DFT results

Cd$_{2}$Zn$_{3}$SSe$_{4}$ [R3m, no. 160]
functional: HSE06
unit-cell parameter a: 4.113 Å
lattice constant c: 50.64 Å
ρ: 5.163 g/cc
average nearest-neighbor distance: 2.468 Å
shortest center-to-vertex distance in the S coordination polyhedron: 2.342 Å
first-shell S bond distance (max.): 2.535 Å

Mg3BN3 [P4/mmm]
functional: r2SCAN
unit-cell parameter a: 3.077 Å
lattice constant c: 7.845 Å
ρ: 2.811 g/cc
average nearest-neighbor distance: 1.749 Å
shortest center-to-vertex distance in the Mg coordination polyhedron: 2.016 Å
first-shell Mg bond distance (max.): 2.248 Å
experiment: Mg3BN3 (hexagonal, Mg3BN3(I), low-pressure phase, P63/mmc): density = 2.4 g/cm³ (calculated from lattice parameters)